ordered Sn0.4Ge0.6Se0.4Te0.6 (R3m) by r2SCAN => length of lattice vector a 4.196 Å, c-axis length 55.40 Å
ordered Rb0.5K0.5CdAs (P-3m1) by r2SCAN => length of lattice vector a 4.548 Å, c-axis length 10.39 Å
TiTaNbIr intermetallic (F-43m), (110) facet, film 11.2 angstroms in thickness by r2SCAN => specific surface energy 2.53 J m⁻²
Mg4IrPtIn2 intermetallic (P-6m2), (11-20) facet, film 9.2 angstroms in thickness by PBEsol => specific surface energy 1.09 J m⁻²